Computed values

We ran r2SCAN+rVV10 shifted to the HSE06 gap on C₂₀H₂₂CdN₈O₆ [P-1] and found that its theoretical onset above band gap is 0.08 eV, its onset of direct absorption at 10 per μm is 2.92 eV, its direct absorption at 589 nm is 0.00 per μm and its efficiency of an ideal solar cell 0.5 μm thick by direct absorption is 4.9 %. When CeSeF [P4/nmm] is calculated with r2SCAN shifted to the HSE06 gap, the theoretical onset above band gap is 0.03 eV, the onset of direct absorption at 10 per μm is 3.59 eV, the direct absorption at 589 nm is 2.5 per μm and the efficiency of an ideal solar cell 0.5 μm thick by direct absorption is 21.2 %.